DFT results

When an Al vacancy near the interface of a SiO2 layer on the polar faces of Al0.25Ga0.75N (0.6 Å into the Al0.25Ga0.75N from interface 1, the metal face, (0001), of Al0.25Ga0.75N against SiO2, at a site bonded to 3 N + 1 O) is calculated with HSE06 hybrid DFT (remark: one site in one model; this method missed its lab check), the effective correlation energy U_eff at charge state -2 is 0.79 eV. When an interstitial H defect in the near-interface region of an amorphous HfO2/monolayer WS2 stack (0.4 Å into the monolayer WS2 from interface 2, bonded to 1 O at charge +1, bonded to 1 Hf at charge -1) is calculated with TASK (remark: one site in one model; the same calculation in HSE06 missed its lab check), the effective correlation energy U_eff at charge state 0 is -2.89 eV. When interstitial Si near the interface of Si4O5N2 on Si(001) (1.6 Å into the Si from interface 1, bonded to 1 N + 1 O + 1 Si at charge +2, bonded to 2 Si at charge -1) is calculated with TASK (remark: one site in one model; the defect moves or rebonds away from this site; its depth differs with its charge; the same calculation in HSE06 missed its lab check), the effective correlation energy U_eff at charge state +1 is -1.29 eV and the effective correlation energy U_eff at charge state 0 is 3.07 eV. When interstitial H in the HfSiO4/Si(001) interface region (0.2 Å into the amorphous HfSiO4 from interface 2, the lower (001) face of Si against HfSiO4, bonded to 2 Si at charge +1, bonded to 1 Si at charge -1) is calculated with r2SCAN meta-GGA (remark: one site in one model; the same calculation in HSE06 missed its lab check), the effective correlation energy U_eff at charge state 0 is 0.29 eV. We ran HSE06+D3(BJ) on W_Hf near the a-HfO2/monolayer WSe2 interface (1.8 Å into the amorphous HfO2 from interface 1, at a site bonded to 5 O) (remark: one site in one model; includes a wider rearrangement of the stack; this method missed its lab check) and found that its effective correlation energy U_eff at charge state +1 is 0.93 eV. When a molybdenum vacancy near the interface of amorphous HfO2 on monolayer MoS2 (3.1 Å into the monolayer MoS2 from interface 2, at a site bonded to 6 S) is calculated with HISS (remark: one site in one model; not converged with the cell's size; a broken-symmetry spin state; the same calculation in HSE06 missed its lab check), the effective correlation energy U_eff at charge state +3 is 0.39 eV. When interstitial O near the interface of amorphous HfO2 on amorphous InGaZnO4 (3.8 Å into the amorphous HfO2 from interface 1, bonded to 3 Hf at charge +2, bonded to 1 Ga + 2 Hf + 1 In at charge -2) is calculated with TASK (remark: one site in one model; the defect moves or rebonds away from this site; its depth differs with its charge; the same calculation in HSE06 missed its lab check), the effective correlation energy U_eff at charge state -1 is -1.67 eV. We ran r2SCAN meta-GGA on near-interfacial V_O in an amorphous La2O3/HfO2 bilayer, both layers amorphous (4.9 Å into the amorphous La2O3 from interface 1, at a site bonded to 4 La) (remark: one site in one model; a lower electronic state wasn't relaxed; the defect moves or rebonds away from this site; not converged with the cell's size; a lower structure may be missing; the same calculation in HSE06 missed its lab check) and found that its effective correlation energy U_eff at charge state +1 is 0.65 eV.